crystal & case & functional & shortest Si-Ru distance [Å] & shortest Si-Al distance [Å] & Bader charge of the Si solute [e] & expansion normal to the boundary, relative to the clean one [Å] \\
\hline
silicon replacing ruthenium at a Σ5 (310)[001] symmetrical tilt boundary in CsCl-structured RuAl & GB solute coverage = 1.18 atoms nm⁻² & DFT-r2SCAN & 2.30 & 2.44 & 0.19 & 0.05 \\